Calculations on Co substituting for Pt (site 5 of 5) in Pt7Cu5 in Pmm2 (4.76% Co) with PBEsol (remark: doubtful) yield a net spin magnetic moment per cell of 2.537 Bohr magnetons.
With HSE06, we obtain for a neutral native Zn interstitial in MgCdZnO3 in #186 (48 atoms/cell) (remark: doubtful) a net spin magnetic moment per cell of 0.500 Bohr magnetons and a maximum site-projected spin moment of 0.028 Bohr magnetons.
Calculations on a substitutional Zr impurity at the Hf site in MgV2HfO6 in #146 (substitution level 1/4) with PBEsol yield a net spin magnetic moment per cell of 16 Bohr magnetons and a maximum site-projected spin moment of 1.578 Bohr magnetons.
Calculations on a neutral Cl vacancy in Fr2LiInCl6 in #225 (30 atoms/cell) with r2SCAN yield a net spin magnetic moment per cell of 1 Bohr magnetons and a maximum site-projected spin moment of 0.294 Bohr magnetons.
With HSE06, we obtain for a substitutional Sb impurity at the Hg site in Ag2HgSiS4 in #121 (substitution level 1/4) (remark: doubtful) a net spin magnetic moment per cell of 0.249 Bohr magnetons and a maximum site-projected spin moment of 0.113 Bohr magnetons.
Calculations on a neutral Ga vacancy in Li2TlGaSe4 in #82 (64 atoms/cell) with LDA yield a net spin magnetic moment per cell of 0.988 Bohr magnetons and a maximum site-projected spin moment of 0.260 Bohr magnetons.
With HSEsol, we obtain for Ni2V2O7 in #5 a net spin magnetic moment per cell of 12 Bohr magnetons and a maximum site-projected spin moment of 1.735 Bohr magnetons.
With PBEsol, we obtain for a neutral I vacancy (5-fold site) in Li2SnI4 in P-1 (35-atom cell) a net spin magnetic moment per cell of 1 Bohr magnetons and a maximum site-projected spin moment of 0.236 Bohr magnetons.